DFT results

Q: What does PBEsol on HSE06 geometries give for C at an interstitial site (C(i)) in m-HfO2 (charge -1, spin 1/2, about C1 symmetry, nucleus: Hf with 7 O at 2.04 to 2.28 Å and 1 C at 2.51 Å, 2.51 Å from the atom with the most spin) (remark: this charge is never the stable one; the isotropic part lacks core polarization)?
A: The isotropic hyperfine coupling constant of ¹⁷⁷Hf is -8.85 MHz and the b(¹⁷⁷Hf) in A∥ = a + 2b is 2.73 MHz.